DFT results

We ran PBE+D3(BJ) on a neutral Sb vacancy (site 3 of 4) in ordered Sb2Te2.5Se0.5 in P1 (30-atom supercell, referenced to the pure elements) and found that its E_f is 1.59 eV.
We ran GGA-PBEsol on a neutral I vacancy in CsMnI3 in P63/mmc (30-atom supercell, referenced to the pure elements) (remark: doubtful: it includes the strain energy of another functional's geometry) and found that its E_f is 3.01 eV.
When the neutral O interstitial in α-CaAlF5 (28-atom supercell, referenced to the pure elements) is calculated with LAK (remark: doubtful: it includes the strain energy of another functional's geometry), the E_f is 2.57 eV.
When a neutral O vacancy (site 5 of 6) in ordered Hf0.25Zr0.75O2 in Pmm2 (24-atom supercell, referenced to the pure elements) is calculated with SevenNet-0 (machine-learned potential), the E_f is 6.25 eV.
We ran DFT-LDA on a neutral B interstitial in CsBaSb4 in Pm (36-atom cell, from the pure elements) (remark: doubtful: it includes the strain energy of another functional's geometry) and found that its E_f is 2.03 eV.
When neutral antisite Ge on the Si sublattice in Sn2SiGeC4 in P-4m2 (32-atom supercell, referenced to the pure elements) is calculated with rVV10 (remark: doubtful: it includes the strain energy of another functional's geometry), the E_f is 1.23 eV.
We ran LAK on the neutral P self-interstitial in InP in I-4m2 (-1.5% biaxial (001) strain, 32-atom supercell, P-rich conditions) (remark: doubtful: it includes the strain energy of another functional's geometry) and found that its E_f is 4.17 eV.
We ran PBE+D3 on neutral antisite S on the Te sublattice in In4TeSe2S in P3m1 (32-atom supercell, referenced to the pure elements) (remark: doubtful: it includes the strain energy of another functional's geometry) and found that its E_f is -0.79 eV.
We ran PET-OMat-S (machine-learned potential) on neutral antisite Ge on the Si sublattice (site 2 of 4) in GeSi4C4Sn in P3m1 (30-atom supercell, referenced to the pure elements) and found that its E_f is 0.96 eV.
When a neutral Ta vacancy (site 2 of 2) in ordered Ta0.6Nb0.4C in R-3m (40-atom supercell, referenced to the pure elements) is calculated with GGA-PBE, the E_f is 4.54 eV.
We ran WC on neutral antisite C on the N sublattice (site 2 of 2) in Hf2TiCN2 in Imm2 (30-atom supercell, referenced to the pure elements) (remark: doubtful: it includes the strain energy of another functional's geometry) and found that its E_f is 2.23 eV.
We ran PET-OMat-S (machine-learned potential) on a neutral S vacancy (site 1 of 6) in MgZn2S3 in Cm (36-atom cell, from the pure elements) and found that its E_f is 3.71 eV.
We ran GGA-PBE on a neutral Si vacancy (site 3 of 11) in GeSi11 in Cm (36-atom cell, Si-rich) (remark: doubtful: it includes the strain energy of another functional's geometry) and found that its E_f is 3.14 eV.
When neutral antisite Na on the Li sublattice in NaLiNb2O6 in R3 (40-atom supercell, referenced to the pure elements) is calculated with PET-OMat-S (machine-learned potential), the E_f is 0.36 eV.
We ran SevenNet-l3i5 (machine-learned potential) on a neutral O vacancy (next to 2 Hf) in Ba2HfZrO6 in P4/mmm (30-atom cell, from the pure elements) and found that its E_f is 6.96 eV.
We ran GGA-PBE on a neutral Sn-on-Mg antisite (site 1 of 3) in Mg4SnSi3N8 in C2 (32-atom cell, from the pure elements) and found that its E_f is 4.18 eV.
We ran GGA-PBEsol on neutral antisite Sn on the In sublattice in Ag5InSnSb in Pmm2 (32-atom supercell, referenced to the pure elements) and found that its E_f is 0.22 eV.
When a neutral Si vacancy (site 1 of 2) in CaZrCo4Si4 in C2/m (30-atom supercell, referenced to the pure elements) is calculated with r²SCAN (remark: doubtful: it includes the strain energy of another functional's geometry), the E_f is 3.86 eV.
We ran MACE-MPA-0 (machine-learned potential) on a neutral H interstitial in W2S3Se in P3m1 (24-atom cell, from the pure elements) (remark: doubtful: it includes the strain energy of another functional's geometry) and found that its E_f is 0.63 eV.
When a neutral Sb vacancy (site 3 of 3) in Al3AsSb2 in P-4m2 (24-atom supercell, referenced to the pure elements) is calculated with RPBE (remark: doubtful: it includes the strain energy of another functional's geometry), the E_f is 3.22 eV.
We ran rev-vdW-DF2 on a neutral S vacancy (site 1 of 2) in Zn2SSe in P3m1 (32-atom cell, from the pure elements) (remark: doubtful: it includes the strain energy of another functional's geometry) and found that its E_f is 3.76 eV.
We ran DFT-LDA on a neutral Ga vacancy (next to 1 P and 3 Sb) in ordered GaP0.5Sb0.5 in R3m (32-atom supercell, referenced to the pure elements) (remark: doubtful: it includes the strain energy of another functional's geometry) and found that its E_f is 1.63 eV.
When neutral antisite Ga on the In sublattice (next to 4 As) in InGa3As2P2 in Pm (32-atom supercell, referenced to the pure elements) is calculated with PET-MAD-S 1.6 (machine-learned potential), the E_f is -0.28 eV.
We ran GGA-PBE on the neutral F interstitial in Ge in R-3m (+2% biaxial (111) strain, 32-atom supercell, elemental reference states) (remark: doubtful) and found that its E_f is -1.87 eV.